Calculated properties

DFT (r2SCAN) run on LiSr2Fe2N3 in C2/c, No. 15 finished: site-averaged Fe spin moment (incl. induced contributions) = 2.88 μ_B
r²SCAN+U run on Cs2TiF5 in Pmmm finished: site-averaged Ti spin moment (incl. induced contributions) = 1 μ_B
DFT (r2SCAN) run on orthorhombic LaFeO3 finished: site-averaged Fe spin moment (incl. induced contributions) = 4.7 μ_B
DFT (r2SCAN) run on Ba3NiRu2O9 in P6_3/mmc, No. 194 finished: site-averaged Ni spin moment (incl. induced contributions) = 1.93 μ_B, site-averaged Ru spin moment (incl. induced contributions) = 2.78 μ_B